TiRh<sub>3</sub>(10-11) in P6<sub>3</sub>/mmc, 9.5 Å thick layer by DFT (PBEsol) -> work function Φ 4.6 eV
Rh4Ni in Immm, (001) surface, 19.7 Å film by HSE06 hybrid DFT -> work function Φ 4.7 eV
FeCo<sub>5</sub>Ni<sub>12</sub>(010) in Cmmm, 10.5 Å thick layer by r²SCAN+rVV10 -> work function Φ 4.6 eV
Pt<sub>2</sub>Zn<sub>4</sub>AlSi(11-20) in P-6m2, 8.4 Å thick layer by DFT (PBEsol) -> work function Φ 4.7 eV
TbRh2Ge2(100) in #139, 6.1 Å slab by DFT (PBEsol) -> work function Φ 4.1 eV
AgCu8 in R-3, (10-11) surface, 15.1 Å film by SG4 -> work function Φ 4.3 eV
HfTiMoNi(110) in P4mm, 6.7 Å thick layer by r2SCAN meta-GGA -> work function Φ 4.2 eV
TaRh, (001) surface slab, ~11 Å slab cut parallel to {0001} of the hexagonal parent structure, with Co occupying the outermost Rh sites by DFT-LDA -> work function Φ 4.6 eV
CuS2 in R-3m, (10-10) surface, 8.4 Å film by DFT (PBEsol) (remark: doubtful: the cells may differ in a second way, such as a distortion that only some of them made, so their differences needn't come from the stated change) -> work function Φ 5.3 eV
TiVAl2 in I4/mmm, (100) surface, 11.6 Å film by HSE06 hybrid DFT -> work function Φ 4.2 eV
Ta<sub>5</sub>Co(010) in Cmmm, 19.9 Å thick layer by r2SCAN meta-GGA -> work function Φ 4.7 eV
Sc<sub>6</sub>PtCu<sub>5</sub>(010) in Cmmm, 20.5 Å thick layer by WC -> work function Φ 2.9 eV
Pt<sub>3</sub>CuAl<sub>2</sub>(110) in P4/mmm, 8.0 Å thick layer by TASK -> work function Φ 4.7 eV
Bi<sub>2</sub>In<sub>2</sub>Sb<sub>2</sub>Te<sub>9</sub>, Sn at the Bi position (Sn<sub>Bi</sub>) in a sheet, on 1 of 4 sublattice sites by DFT (PBEsol) -> work function Φ 4.9 eV
Pt<sub>2</sub>GeSn(100) in Pmmn, 4.0 Å thick layer by DFT (PBEsol) -> work function Φ 4.7 eV
RuNiSi in Pnma, (100) surface, 8.2 Å film by r²SCAN+rVV10 -> work function Φ 4.4 eV
Ca<sub>2</sub>Rh<sub>6</sub>B(111) in Fm-3m, 14.0 Å thick layer by r2SCAN meta-GGA -> work function Φ 3.9 eV
Sc<sub>5</sub>Si<sub>3</sub>(101) in I4/mcm, 9.5 Å thick layer by HSE06 hybrid DFT -> work function Φ 3.4 eV
Zr4C2TeSe in P-6m2, (11-20) surface, 8.7 Å film by HSEsol -> work function Φ 3.7 eV
Ti<sub>4</sub>CuAl<sub>3</sub>(11-20) in R3m, 4.3 Å thick layer by HSE06 hybrid DFT -> work function Φ 3.7 eV
La4AgIn in P4/mmm, (110) surface, 11.1 Å film by r²SCAN+D3(BJ)-ATM -> work function Φ 3.1 eV
Zr3O2, (10-11) film, about 12 Å thick by OFR2 -> work function Φ 2.9 eV
Au<sub>3</sub>Cu, (0001) surface slab, ~12 Å slab cut parallel to {0001} of the hexagonal parent structure, with Ag occupying the outermost Au sites by vdW-DF3-opt2 -> work function Φ 5.1 eV
Ta<sub>2</sub>Rh<sub>2</sub>In(101) in I4/mmm, 9.3 Å thick layer by HSE06 hybrid DFT -> work function Φ 4.1 eV